crystal, space group, case, functional, remark, result
YInSe2, R3m, -, rVV10, -, minimum optical phonon frequency ω_min at the Γ point (imaginary modes negative) 45.82 cm-1
Ag2CdZrS4, I-42m, -1.5% biaxial strain in the (100) plane, vdW-DF-C09, doubtful: this method may have relaxed the cell to another structure than the given one, minimum optical phonon frequency ω_min at the Γ point (imaginary modes negative) 12.92 cm-1
RhCuAl2, Fm-3m, -, hybrid DFT (HSE06), -, minimum optical phonon frequency ω_min at the Γ point (imaginary modes negative) 132.3 cm-1
ordered TaTiGe0.5Si0.5, P4mm, -, SevenNet-0 (machine-learned potential), -, minimum optical phonon frequency ω_min at the Γ point (imaginary modes negative) 79.81 cm-1
ZnCd2Se3, P3m1, -, DFT (r2SCAN), -, minimum optical phonon frequency ω_min at the Γ point (imaginary modes negative) 22.91 cm-1
CaSbO2Cl, P21/m, -, r2SCAN+D3(BJ), -, "minimum optical phonon frequency ω_min at the Γ point (imaginary modes negative) 89.09 cm-1; orientationally averaged electronic relative permittivity ε_r,∞ 3.703; n_∞ (orientational average) 1.924"
InAl3P3As, P3m1, -, DFT-PBEsol, -, minimum optical phonon frequency ω_min at the Γ point (imaginary modes negative) 53.55 cm-1
BaTa2Se6, P-31m, -, DFT (LDA), -, minimum optical phonon frequency ω_min at the Γ point (imaginary modes negative) -59.83 cm-1